DFT results

Within r²SCAN+rVV10, ordered SnPtS$_{3.5}$Se$_{0.5}$ (space group Cm) (-1.5% [100] uniaxial strain) is found to have a conduction-band effective mass of 0.49 mₑ.